First-principles data

Q: What does ωB97M-V/SMD//B3LYP-D4 with 12 explicit outer waters give for the aqueous deprotonation reaction [Au(SO<sub>4</sub>)(H<sub>2</sub>O)<sub>3</sub>]⁺ → [Au(SO<sub>4</sub>)(OH)(H<sub>2</sub>O)<sub>2</sub>] + H⁺ (ligand, in any protonation state: sulfate) (remark: this method missed its lab check; the method's mean absolute error on like measurements is 1.6 log units)?
A: The ionisation constant pKa at 25 °C is -1.7 and the standard free energy of reaction (ΔG°_r, 25 °C) is -9.8 kJ mol⁻¹.

Task: estimate the binary-encounter-Bethe (BEB) theory on G0W0 levels//ωB97X-D3(BJ) result for gaseous TaF2(OH) (name: difluoro(hydroxo)tantalum) (remark: not checked against measurements).
Answer: total EI cross section (50 eV) 8.57 Å², total EI cross section (70 eV) 9.32 Å², total EI cross section (100 eV) 9.39 Å², total EI cross section (200 eV) 7.99 Å², total EI cross section (500 eV) 5.01 Å² and total EI cross section (1000 eV) 3.12 Å²

Task: estimate the PBEsol ΔSCF on r²SCAN+rVV10 geometries result for a surface S atom (bonded to H and Zn, and to Hf of the adsorbate; accepting an H bond from S, donating an H bond to S; level with the adsorbate-free surface's top heavy atom) beside reacted HfCl4 (turned into Cl4H2HfS (with H2S from the slab, on S and Zn)) on cubic (zinc-blende) ZnS(110) with a 1:1 H<sub>2</sub>S:top-layer Zn ratio, one third of the H<sub>2</sub>S split to SH + H (coverage 0.82 per nm²) (remark: its lab check passed, but had no case like this; the surface is metastable, as it has a lower form; other products may be lower).
Answer: BE(S 2p3/2) relative to E<sub>vac</sub> of the surface prior to adsorption (single-line experimental calibration) 167.12 eV and S 2p3/2 binding energy shift relative to the substrate peak 0.64 eV

Q: What does rev-vdW-DF2//r²SCAN+rVV10 give for the etch reaction 1/2 Ga2O3(s) + 3 HCl(g) + NMe3(g) → GaCl3(NMe3)(g) + 1.5 H2O(g) of solid Ga<sub>2</sub>O<sub>3</sub> [C2/m] (remark: only r2SCAN+rVV10 has a lab check's verdict)?
A: The energy change of the overall reaction per etched atom is -1.76 eV.